Computed values

Calculations on La4Nd2O9(0001) (space group P-3m1, No. 164) (against: Si) with band alignment (HSE06, as a correction to r2SCAN) (remark: about 0.4 eV less on a face of like energy; 4f levels left out) yield a barrier for holes from silicon by HSE06 of 0.91 eV and a limiting barrier from silicon by HSE06 of 0.91 eV.